{"formula": "Ta(CH₃)₃ adsorbed on the N-terminated (101̄1) surface of ε-TaN", "xc": "rev-vdW-DF2", "d(Ta_ads–N_surf), shortest [Å]": 2.17, "shortest Ta_ads–Ta_surf distance [Å]": 2.73, "d(C_ads–Ta_surf), shortest [Å]": 2.37, "d(H_ads–Ta_surf), shortest [Å]": 2.15, "largest Ta-C bond length inside the adsorbate [Å]": 2.30, "internal C-H bond length of the adsorbate [Å]": 1.15}
{"formula": "the gas-phase reaction Al(N(CH3)2)2(MeCp) → AlH(N(CH3)2)2 + cyclo[C(CH2)CHCHCHCH]", "xc": "r²SCAN+rVV10//PBE0-D3(BJ)", "remark": "the same calculation in ωB97M-V missed its lab check on main-group barriers; a bond opens before this saddle, over an unknown barrier", "single-step activation enthalpy at 298 K [kJ mol⁻¹]": 190.6}